First-principles data

Pm-3m TiTc(110) on F-43m GaSb(110) by r2SCAN+rVV10 => smallest cross-interface atomic separation 2.50 Å, interface dipole (ID) 0.35 eV
Pm-3m YbHg(100) on I41/a SrMoO4(001) by r2SCAN+rVV10 (remark: this method failed a lab check: work of separation) => W_sep 1.55 J m⁻²
crystalline AlMo on a-HfSiO4, with 4.5 O/nm² at the interface by r2SCAN meta-GGA (remark: a learned potential made the glass; this method failed its lab check) => effective metal work function 4.123 eV
ScAg on top of Si(111) by r2SCAN meta-GGA => interfacial energy -0.20 J m⁻²
Re on top of CdS(10-10) by r2SCAN meta-GGA => interfacial energy 1.26 J m⁻²
I4/mcm Zr2Ni(110) on P63/mmc Tc(10-10) by r2SCAN+rVV10 => W_sep 5.07 J m⁻², smallest cross-interface atomic separation 2.70 Å, contact potential difference V_CPD -1.08 eV
film of P6/mmm LaGa2(0001) on Pnma BaCu2Se2(101) by r2SCAN+rVV10 with HSE06 band edges (remark: this method failed a lab check: a barrier's change between two metals on one substrate) => n-SBH 0.53 eV, p-SBH 1.16 eV
Fm-3m Ar(110) on F-43m InP(110) by r2SCAN+rVV10 with HSE06 band edges => valence-band offset (film minus the substrate) -5.57 eV, conduction-band offset (film minus the substrate) 3.46 eV
TiAl on top of 6H-SiC(0001) by r2SCAN meta-GGA => interfacial energy 0.70 J m⁻²
HfRu on Si(001) by r2SCAN meta-GGA => interfacial energy 0.55 J m⁻²
In0.875Al0.125P0.625Sb0.375/AlSb heterostructure on GaSb(001) by HSE06 + spin-orbit coupling => conduction-band offset (second layer minus the first layer) 0.800 eV, valence-band offset (first layer minus the second layer) -0.049 eV, theoretical E_g(first layer) 0.706 eV, theoretical E_g(second layer) 1.456 eV
F-43m ZnTe(110) deposited on P63/mmc MoSe2(0001) by r2SCAN+rVV10 with HSE06 band edges => valence-band offset (film minus the substrate) -0.04 eV, conduction-band offset (film minus the substrate) 0.60 eV
film of Pnma NiSi(111) on C2/m As2Te3(001) by r2SCAN+rVV10 with HSE06 band edges (remark: this method failed a lab check: a barrier's change between two metals on one substrate) => n-SBH 0.16 eV, p-SBH 0.50 eV
crystalline TaAlC2 on a-Al2O3, with 7 O/nm² at the interface by r2SCAN meta-GGA (remark: a learned potential made the glass) => separated-electrode WF 5.323 eV
PtTeS on WSe2 by r2SCAN+rVV10 with HSE06 band edges (remark: unreliable, as it has next to no gap; this method failed a lab check: barrier for holes) => valence-band offset (bottom layer minus the top layer) 1.053 eV
I-42d CuBS2(110) deposited on P4/nmm LaCuOS(001) by r2SCAN+rVV10 with HSE06 band edges => valence-band offset (film minus the substrate) -0.60 eV, conduction-band offset (film minus the substrate) -0.72 eV